HSE12s gives the (100) surface of InAl2NP2 [Imm2] (3.8 Å film) an electron affinity of 3.1 eV.
LDA gives a sheet of hexagonal YFBr$_{2}$ [P6$_{3}$/mmc] (1-layer) an electron affinity of 3.9 eV.
PBEsol+D3 predicts that triclinic AuLa$_{3}$S$_{6}$ (110) [P$\bar{1}$] (10.7 Å thick film) (remark: doubtful: the cells may differ in a second way, such as a distortion that only some of them made, so their differences needn't come from the stated change) has an electron affinity of 4.6 eV.
r2SCAN+SOC predicts that orthorhombic In$_{2}$PAs (100) [Pca2$_{1}$] (10.9 Å thick film) has an electron affinity of 4.4 eV.
sX-LDA predicts that monoclinic AlGaBAs$_{3}$ (010) [Cm] (7.5 Å thick film) has an electron affinity of 4.5 eV.
r2SCAN predicts that rhombohedral KNCO (11$\bar{2}$0) [R3m] (8.3 Å thick film) has an electron affinity of 1.0 eV.
HSE06 gives the (0001) surface of hexagonal NpCl$_{3}$ (neptunium trichloride) [P6$_{3}$/m] (10.5 Å thick film) an electron affinity of 2.7 eV.
r2SCAN+rVV10 predicts that trigonal Ti$_{2}$CeO$_{6}$ (10$\bar{1}$1) [P$\bar{3}$1m] (13.0 Å thick film) has an electron affinity of 5.5 eV.
HSE06 predicts that the (110) surface of tetragonal DyAsO$_{4}$ (dysprosium arsenate) [I4$_{1}$/amd] (5.0 Å thick film) (remark: doubtful) has an electron affinity of 3.5 eV.
LDA gives a sheet of InAlS3 an electron affinity of 5.0 eV.
r2SCAN+rVV10 predicts that the (100) surface of Al5P4Sb [I-4] (8.8 Å film) has an electron affinity of 4.5 eV.
PBEsol predicts that the (111) surface of PdTl2Cl6 [Fm-3m] (11.2 Å film) has an electron affinity of 5.8 eV.
LDA gives a sheet of Sb4S2SeTe3 [Cm] (1 layer) (remark: doubtful) an electron affinity of 5.3 eV.
PBEsol predicts that orthorhombic Ca$_{2}$PF (010) [Pmmn] (10.6 Å thick film) has an electron affinity of 2.2 eV.
LDA predicts that the neutral Se vacancy (VSe) (next to 3 Al) in a sheet of AlInSe$_{3}$ (45-atom supercell) (remark: doubtful) has an electron affinity of 5.9 eV.
HSEsol predicts that monoclinic AuLiS$_{2}$ (100) [C2/m] (13.4 Å thick film) has an electron affinity of 5.4 eV.
HSE06 gives the (001) surface of V2TaNbO8 [Immm] (10.0 Å film) (remark: doubtful) an electron affinity of 5.5 eV.
r2SCAN gives orthorhombic CdUO$_{4}$ (010) [Cmmm] (3.5 Å thick film) an electron affinity of 4.6 eV.
HISS predicts that the (010) surface of YHOS [P21/m] (7.7 Å film) has an electron affinity of 1.5 eV.
HSE06+D3 predicts that a sheet of trigonal Al$_{2}$Mg$_{2}$Se$_{3}$Te$_{2}$ [P$\bar{3}$m1] (2-layer stack) has an electron affinity of 3.0 eV.
HISS gives trirutile-type lithium hexafluorogermanate (101) (8.1 Å thick film) an electron affinity of 1.4 eV.
r2SCAN gives monoclinic Sr$_{2}$SbSnP (010) [P2$_{1}$/m] (13.2 Å thick film) an electron affinity of 3.5 eV.
mTASK gives orthorhombic Pb$_{5}$S$_{2}$SeTe$_{2}$ (010) [Imm2] (12.4 Å thick film) an electron affinity of 2.1 eV.
HISS gives the (010) surface of FeAsSe [P21/c] (14.5 Å film) an electron affinity of 4.7 eV.